First-principles data

1. Ca2GeZn5 (Cmcm, orthorhombic): r²SCAN germanium electric field gradient (Vzz) -4.57 ×10²¹ V/m², asymmetry parameter η of the Ge EFG tensor 0.35, absolute value of the nuclear quadrupole coupling constant of germanium 21.6 MHz, highest NQR transition frequency for Ge 3.57 MHz
2. Al6B3FFe3NaO30Si6 (R3m, rhombohedral): r2SCAN+U sodium electric field gradient (Vzz) 0.167 ×10²¹ V/m², asymmetry parameter η of the Na EFG tensor 0.13, absolute value of the nuclear quadrupole coupling constant of sodium 0.419 MHz, highest NQR transition frequency for Na 0.210 MHz, iron electric field gradient (Vzz) -5.63 ×10²¹ V/m², asymmetry parameter η of the Fe EFG tensor 0.71